First-principles data

Calculations on gaseous Pt(CO)3(PH3) (name: tricarbonyl(phosphine)platinum) with ωB97M-V//ωB97X-D3(BJ) yield a Pt 5d share of the orbital emptied by vertical ionization of 41 %, a P 3p share of the orbital emptied by vertical ionization of 22 %, a C 2p share of the orbital emptied by vertical ionization of 13 %, a O 2p share of the orbital emptied by vertical ionization of 9 %, a P 3s share of the orbital emptied by vertical ionization of 6 % and a root-mean-square radius of the orbital emptied by vertical ionization of 1.9 Å.